First-principles data

HSE06 with r²SCAN's spin-orbit shift run on bilayer with MgAl₂S₄ on top of WSi₂N₄ finished: calculated energy gap of WSi₂N₄ = 2.73 eV, calculated energy gap of MgAl₂S₄ = 3.02 eV